Calculated properties

At the r²SCAN+rVV10 level, a neutral Cu interstitial in YNiCuSi2 (I-4m2) (25-atom cell, from the pure elements) shows an energy of formation of 3.0 eV.